Calculations on a substitutional nitrogen impurity at the oxygen site paired with a substitutional scandium impurity at the hafnium site in ferroelectric orthorhombic HfO2 (defect charge 0, O site with CN = 3, C1 point symmetry) with RPBE at r²SCAN's lattice yield a N–O bond length at the defect of 1.537 angstrom.

Calculations on a substitutional magnesium impurity at the scandium site paired with a substitutional nitrogen impurity at the oxygen site in cubic Sc2O3 (Ia-3, cubic) (q = 0, point group C1) with RPBE at r²SCAN's lattice yield a N–O bond length at the defect of 1.561 angstrom and an average distance between the defect Mg atom and 2 neighboring O atoms of 2.009 angstrom.

Calculations on a substitutional aluminum impurity at the zirconium site paired with a substitutional nitrogen impurity at the oxygen site in HfZrO4 (Pc, monoclinic) (polar ortho. phase, Hf and Zr (001) planes stacked alternately, O site of coordination number 3, net charge +1, C1 defect symmetry) with HSE06 at r²SCAN's lattice yield a N–O bond length at the defect of 1.400 angstrom and an average distance between the defect Al atom and 2 neighboring O atoms of 1.831 angstrom.

Calculations on an N atom (bonded to O and Co, and to Ir of the surface) of intact adsorbed Co(CO)3(NO) on p(2×2)-O/Ir(111) (0.25 ML, fcc hollow) (surface coverage 0.98 nm⁻²) with r²SCAN+rVV10 (remark: partly dissociated, with a bond stretched by over 18%; at best metastable, as a reacted form is lower) yield an internuclear distance of the nitrogen-oxygen bond of 1.18 angstrom, an internuclear distance of the nitrogen-cobalt bond of 1.95 angstrom, a N(adsorbate)-Ir(surface) bond distance of 1.94 angstrom and a vertical distance above the highest heavy atom of the adsorbate-free surface of 0.8 angstrom.

With RPBE at r²SCAN's lattice, we obtain for a substitutional germanium impurity at the indium site paired with a substitutional nitrogen impurity at the oxygen site in c-In2O3 (q = +3, point group C1) a N–O bond length at the defect of 1.359 angstrom.